Simulation summary

trigonal Al3 As3 In1 Sb1 (No. 156), (0001) plane strained biaxially by +2% / DFT-PBEsol / mean electron mass 0.07 electron masses